Calculated properties

Q: What does PBE0 give for Na2YTlBr6 [R3]?
A: The computed largest gap near E_F is 5.764 eV and the computed ε(lowest unoccupied) − ε(highest occupied) is 5.764 eV.

Q: What does r2SCAN+D3(BJ) give for a rubidium-for-potassium substitution in KCaClBr2 [Cmcm] (1 in 6)?
A: The computed largest gap near E_F is 5.171 eV and the computed ε(lowest unoccupied) − ε(highest occupied) is 5.171 eV.

Task: estimate the HSE result for LiAg2NbSe4 [P-42m].
Answer: computed largest gap near E_F 1.979 eV and computed ε(lowest unoccupied) − ε(highest occupied) 1.979 eV

Task: estimate the DD-r2SCANH result for Sr4OCl6 [P6_3mc].
Answer: computed largest gap near E_F 7.918 eV and computed ε(lowest unoccupied) − ε(highest occupied) 7.918 eV

Q: What does HSE give for a neutral Ni vacancy (next to 4 N) in RbNiC2N2Br [I4/mmm] (28-atom cell) (remark: doubtful)?
A: The computed largest gap near E_F is 1.480 eV, the computed ε(lowest unoccupied) − ε(highest occupied) is 1.480 eV, the total spin magnetic moment of the cell is 2 μB and the largest atomic spin magnetic moment is 1.673 μB.

Q: What does TPSSh give for a bismuth-for-silicon substitution (site 1 of 3) in breyite (CaSiO3) (1 in 6)?
A: The computed largest gap near E_F is 3.776 eV, the computed ε(lowest unoccupied) − ε(highest occupied) is 1.268 eV, the total spin magnetic moment of the cell is 1 μB and the largest atomic spin magnetic moment is 0.285 μB.

Experiment gives undoped TeI (β, C2/m) a band gap of 0.78 eV (single crystal, thermal gap from conductivity, electrical conductivity vs temperature).
Task: estimate the TM result for an antimony-for-tellurium substitution (5-fold site) in beta-TeI (1 in 12).
Answer: computed largest gap near E_F 0.270 eV and computed ε(lowest unoccupied) − ε(highest occupied) 0.270 eV

Task: estimate the HISS result for a neutral In-on-Ir antisite in Mg2IrInO6 [R3] (40-atom cell) (remark: not the ground state).
Answer: computed largest gap near E_F 1.917 eV, computed ε(lowest unoccupied) − ε(highest occupied) 0.391 eV, total spin magnetic moment of the cell 8 μB and largest atomic spin magnetic moment 1.338 μB

Task: estimate the HISS result for a silver-for-sodium substitution in KNa2BO3 [Pmmn] (1 in 8).
Answer: computed largest gap near E_F 4.810 eV and computed ε(lowest unoccupied) − ε(highest occupied) 4.810 eV

Task: estimate the HSE result for a bismuth-for-antimony substitution in Mg2InSbO6 [R3] (14.3% Bi).
Answer: computed largest gap near E_F 3.752 eV and computed ε(lowest unoccupied) − ε(highest occupied) 3.752 eV

Q: What does HSE give for a sulfur-for-selenium substitution (site 3 of 4) in RbSb2Se4 [P-1] (1 in 24)?
A: The computed largest gap near E_F is 1.720 eV and the computed ε(lowest unoccupied) − ε(highest occupied) is 1.720 eV.

Task: estimate the BEEF-vdW result for BeAg2SiSe4 [I-4].
Answer: computed largest gap near E_F 1.506 eV and computed ε(lowest unoccupied) − ε(highest occupied) 1.506 eV

Task: estimate the HSE result for a magnesium-for-indium substitution in InGaAl2N4 [P-42c] (1 in 4).
Answer: computed largest gap near E_F 2.743 eV, computed ε(lowest unoccupied) − ε(highest occupied) 0.000 eV, total spin magnetic moment of the cell 1 μB and largest atomic spin magnetic moment 0.212 μB

Q: What does HSE give for a sodium-for-zinc substitution in stannite-type Cu2ZnGeTe4 (1 in 4)?
A: The computed largest gap near E_F is 0.617 eV and the computed ε(lowest unoccupied) − ε(highest occupied) is 0.000 eV.

Q: What does r2SCAN+D3(BJ) give for a neutral Sb-on-S antisite (next to 1 H) in HSbS2 [P-1] (32-atom cell)?
A: The computed largest gap near E_F is 0.630 eV and the computed ε(lowest unoccupied) − ε(highest occupied) is 0.000 eV.

Task: estimate the HSE result for CaAlAsO [P6_3mc].
Answer: computed largest gap near E_F 2.876 eV and computed ε(lowest unoccupied) − ε(highest occupied) 2.876 eV